At the r2SCAN with semicore states level, a Ga atom (bonded to 4 O at 1.79 to 1.91 Å) (the higher in coupling of 2 such) in amorphous 1:2:1 indium-gallium-zinc oxide (defect-free quenched configuration #4) (remark: such values missed their lab check; a learned potential made the glass; the sign means little, as η is near 1) shows a ⁷¹Ga quadrupole coupling constant (C_Q) of 16.3 MHz. According to TASK, the oxygen vacancy after addition of 2 H in the near-interface region of Al2O3 (amorphous) on In2O3(001) (bixbyite) (0.1 Å deep in a-Al2O3, measured from interface 1) (remark: one site in one model; one charge is only metastable; the passivant doesn't stay bonded at the defect; the defect moves or rebonds away from this site; includes a wider rearrangement of the stack; an unsure charge correction; the same calculation in HSE06 missed its lab check) has a +4/+3 thermodynamic transition level with respect to the VBM of bixbyite In2O3 of 2.70 eV. At the r²SCAN level, an O atom (bonded to 1 In and 2 Ga; 3.80 Å from the defect) at interstitial H (charge -1; as H on metal; nearest metals Zn at 1.8 Å, In at 1.9 Å, Ga at 2.6 Å, Zn at 2.7 Å and Ga at 3.4 Å) in amorphous InGaZnO4 of low density (5.53 g/cm³) (remark: such values missed their lab check; a learned potential made the glass; usually not the lowest form at this charge) shows a NQCC C_Q for ¹⁷O of 4.75 MHz and an EFG asymmetry parameter η of 0.31. At the r²SCAN level, Mg(Si) in β-trisilicon tetranitride (charge -1, Cs symmetry, local vibrational mode: the 2nd highest of 3, mostly of atoms other than the defect's Mg) shows a mode kinetic energy fraction on N at 1.92 Å from the defect Mg atom (higher value of 2 such neighbors) of 0.40, a kinetic energy distribution (KED) fraction for the more weakly contributing of 2 N atoms located 1.92 Å from the defect Mg of 0.32 and a fraction of the mode's kinetic energy on one N atom 1.93 Å from the defect Mg atom of 0.04. According to r2SCAN+rVV10, the reaction [C4H9O3P]H* + Hf(NMe2)4 → [C4H9O3P]Hf(NMe2)3* + HNMe2 (Hf(NMe2)4 = tetrakis(dimethylamido)hafnium) at a full inhibitor layer of butylphosphonic acid (bound by BuPO3H2 + OH* → PC4H10O3* + H2O; 5.4 per nm²) on amorphous Al2O3 surface with an OH density of 7.2 nm⁻² (in-plane cell area 1.11 nm²) (remark: not checked against measurements; a chelated product may be lower; a product has no bond to the surface, and might desorb; one patch of a glass that a learned potential made; other bonds change too; the reference layer relaxed to a lower form; the slab has a lower form) has a ΔE_rxn (separated reactants → adsorbed products) of -1.01 eV and a reaction energy including product desorption, relative to the separated reactants of -0.26 eV. At the r2SCAN-D4//ωB97X-D3(BJ) level, the removal of one fluorine atom from an isolated MnOF molecule to leave MnO (remark: not checked against measurements) shows a BDE at 0 K of 4.63 eV. At the r²SCAN level, interstitially incorporated C close to where the SiO2 film meets the 4H-SiC(1-100) substrate (1.1 Å into the amorphous SiO2 from interface 1, bonded to 1 C + 1 O at charge +2, bonded to 1 O + 2 Si at charge -2) (remark: one site in one model; includes a wider rearrangement of the stack; the same calculation in HSE06 missed its lab check) shows a Fermi level above the 4H-SiC VBM at which charge states 0 and -1 have equal formation energy of 2.04 eV. According to LAK + Landauer transport, the C54 TiSi2 (311) twin boundary (a-axis shortest, c-axis longest) (remark: the same calculation in r2SCAN missed its lab check on pure metals' clean boundaries) has a specific resistance of 1.77 fΩ m², a mean probability of electron backscattering at the interface of 54.1 % and a conductance per area from the Landauer formula of 0.3059 ×10¹⁵ S/m².